First-principles data

According to RPA@PBEsol//r²SCAN+rVV10, InMe3 adsorbed on bare anatase TiO2(101) (coverage 0.86 per nm², intact) (remark: not checked against measurements) has an E_ads (negative for stable adsorption) of -0.91 eV. At the a collision-limit estimate on r²SCAN-D4//PBE0-D3(BJ) level, the gas-phase reaction Pd(dmae)2 → Pd(dmae) + dmae (dmae: 2-dimethylaminoethoxo) (remark: not checked against measurements) shows an upper limit of log10 k∞ (k∞ in s⁻¹) at 200 °C of -20.3, an upper limit of log10 k∞ (k∞ in s⁻¹) at 300 °C of -12.8 and an upper limit of log10 k∞ (k∞ in s⁻¹) at 400 °C of -7.6. According to r²SCAN+rVV10//rev-vdW-DF2, the decomposition of chemisorbed or physisorbed SiFI to surface-bound SiF and I on Co/Si-terminated CoSi(100) (remark: not checked against measurements; the slab's lower magnetic state isn't used) has an energy change of the surface reaction, each species adsorbed on its own of 0.19 eV. At the PBEsol level, the Cl-doped Σ7 (321)[-111] symmetric tilt grain boundary of bcc Mo (1.08 solutes per nm² of boundary) (remark: the same calculation in r2SCAN missed its lab check) shows a most negative segregation energy among the sites, from the most stable site in bulk Mo (negative = attractive) of -1.96 eV. At the r²SCAN+rVV10//rev-vdW-DF2 level, the reaction CH3C(CH2)O* + O* → CH2C(CH2)O* + OH* on Ru(10-15) (remark: not checked against measurements) shows an energy change of the surface reaction, each species adsorbed on its own of 0.00 eV. At the transition-state theory on r²SCAN+rVV10 level, one CO molecule in carbon-doped oxide (SiCOH) with one CH3 for every three Si (amorphous Si₃₀C₁₀O₅₅H₃₀ model) (bottleneck of the migration path in one cell (ring of 11 Si, 11 O), centred 1.73 Å from the nearest unperturbed host atom, with a shortest contact of 2.29 Å between O and H) (remark: not checked against measurements; the glass is a bond-switching model; uncertain by an order of magnitude or more; a real film may be far more permeable) shows a log10 of that cell's dilute-gas permeability in mol/(m s Pa) at 25 °C of -24.6, a log10 of that cell's dilute-gas permeability in mol/(m s Pa) at 200 °C of -21.1 and a log10 of that cell's dilute-gas permeability in mol/(m s Pa) at 400 °C of -19.2. At the transition-state theory on optB88-vdW//r²SCAN+rVV10 level, the reaction RuCpEt(CO)2 → RuC9H10O2* (in which the surface's Si-N bond parts; RuCpEt(CO)2 = dicarbonyl(cyclopentadienyl)(ethyl)ruthenium) at a full inhibitor layer of acetylacetone (enol) (bound by Hacac + NH2* → C5H7O2* + NH3; 3.4 per nm²), less one molecule per cell, on a-Si₃N₄ with an areal density of 4.3 per nm² for NH₂ and 4.3 per nm² for NH (lateral cell area 1.16 nm², under 10 Pa of gas) (remark: not checked against measurements; its edge-sharing tetrahedra may be unusually reactive; one patch of a glass that a learned potential made; the slab has a lower form; with estimated vibrations) shows a log10 of the forward rate constant from the adsorbed state (s⁻¹) at 250 °C of -10.0. At the transition-state theory with Eckart tunneling on PW6B95-D3(BJ)//ωB97X-D3(BJ) (ωB97X-V for some structures) level, the gas-phase oxidative addition Ru(cymene) + NH3 → RuH(cymene)(NH2) (cymene: p-cymene) (remark: the same calculation in ωB97M-V missed its lab check on rates; needs a change of spin, so may be far slower; may be far slower at low pressure) shows a common logarithm of the limiting high-pressure second-order rate constant in cm³/(molecule·s) at 100 °C via the triplet pathway of -15.2, a common logarithm of the limiting high-pressure second-order rate constant in cm³/(molecule·s) at 200 °C via the triplet pathway of -14.8, a common logarithm of the limiting high-pressure second-order rate constant in cm³/(molecule·s) at 300 °C via the triplet pathway of -14.6 and a common logarithm of the limiting high-pressure second-order rate constant in cm³/(molecule·s) at 400 °C via the triplet pathway of -14.3. At the LAK on r²SCAN geometries level, an O atom (bonded to 2 In and 1 Ga; 3.05 Å from the defect) at an O vacancy (charge 0; the missing O was bonded to 3 In; nearest metals In at 1.3 Å, In at 2.2 Å, In at 3.0 Å, Zn at 3.3 Å and In at 3.3 Å) in amorphous indium gallium zinc oxide with an atomic ratio of In:Ga:Zn = 5:1:6 (remark: such values missed their lab check; a learned potential made the glass; includes a lasting rearrangement of the glass) shows a ¹⁷O quadrupole coupling C_Q (eQV_zz/h) of 5.54 MHz. At the rev-vdW-DF2 level, C₂H₅(a) → C₂H₄(a) + H(a) on the W(110) facet (remark: this method missed its lab check) shows an intrinsic activation energy of the surface step, from the adsorbed reactant of 0.26 eV. At the PW6B95-D3(BJ)//ωB97X-D3(BJ) level, the formation of NbF₄ and SiH₃F from NbF₅ and SiH₃ via gas-phase abstraction (remark: the same calculation in ωB97M-V missed its lab check on transition metals' reaction enthalpies) shows a ΔH of reaction at 298 K of -115.0 kJ mol⁻¹. At the r2SCAN level, the 13 O atoms (those within 4 Å of the defect) at an O vacancy holding one H (charge -1; as H on metal; the missing O was bonded to 1 In, 2 Ga and 1 Zn; nearest metals Ga at 1.7 Å, Ga at 1.7 Å, Zn at 1.9 Å, In at 2.6 Å and Ga at 3.2 Å) in amorphous indium gallium zinc oxide with an atomic ratio of In:Ga:Zn = 1:3:6 (remark: not checked against measurements; a learned potential made the glass; metals trap two of the electrons, and in HSE06 such forms are almost never as stable as charge +1; without the cell's charged background, about 0.2 eV higher per unit of positive charge) shows an average initial-state O 1s BE shift vs. the same atoms in the defect-free cell of -0.16 eV.